At the DFT-PBEsol level, RuPtCoNi₂Al₃ (No. 160) (superlattice with 2/2 periodicity) shows an energy of formation of -0.52 eV per atom.

At the DFT-r2SCAN level, W2C (Pbcn) shows a volume of 12.5 Å³ per atom.

According to TASK, RuAl2 (Pnma) has a density of states within about 0.4 eV of the Fermi level of 0.335 states/eV per atom.

At the PET-OMat-S (machine-learned potential) level, AuIn4Sb (R-3m) shows a volume of 28.8 Å³ per atom.

According to MACE-MPA-0 (machine-learned potential), Ni₄InSb (No. 216) has an energy of formation of 0.02 eV per atom.

According to PET-MAD-S 1.6 (machine-learned potential), Zr₂CN (No. 59) (superlattice with 2/2 periodicity) has a volume of 12.6 Å³ per atom.

At the DFT-r2SCAN level, CdHgS₂ (No. 123) (superlattice with 3/3 periodicity) shows a volume of 20.8 Å³ per atom.

According to OFR2, Al2AsP (P-6m2) (1 + 1 superlattice) has a density of states within about 0.4 eV of the Fermi level of 0.214 states/eV per atom.

According to rev-vdW-DF2, a 2D form of Po₂Bi₂S has an electron affinity of 4.47 eV.

At the DFT (LDA) level, YGe₂ (No. 191) shows a volume of 20.3 Å³ per atom.

At the rVV10 level, a 2D form of BSe (180°-twisted bilayer, Se-on-Se stacking) shows an electron affinity of 3.25 eV.

According to WC, Ti₄Fe₂IrRh (No. 123) (superlattice with 1/1 periodicity) has a net moment of 0.17 μB per atom.

According to rev-vdW-DF2, Ir2TeSeF2 (P3m1) (2 + 2 superlattice) has an energy of formation of -0.65 eV per atom.

According to DFT-PBEsol, cubic Laves phase NbCo₂ has a density of states within about 0.4 eV of the Fermi level of 1.505 states/eV per atom.

According to DFT-PBEsol, Sr₄GeSi₃ (No. 25) has a computed band gap of 0.00 eV.

At the vdW-DF-cx level, Ti4Ni3Pt3 (Amm2) (1 + 1 superlattice) shows a density of states within about 0.4 eV of the Fermi level of 0.749 states/eV per atom.